We ran DFT (r2SCAN) on a (0001)-oriented surface of CaCu5-type SrCu₅ in P6/mmm, #191 and found that its surface energy is 1.26 J/m2.
We ran DFT (r2SCAN) on a (021)-oriented surface of Ba₅NiCuAg₃ in Cmc2₁, #36 (no spin) and found that its surface energy is 0.37 J/m2.
When the (041) surface of Mg3PdPt4 in Pbam is calculated with DFT (r2SCAN), the surface energy is 1.46 J/m2.
We ran DFT (r2SCAN) on the (01-12) surface of α-Ga2O3 in R-3c and found that its surface energy is 1.54 J/m2.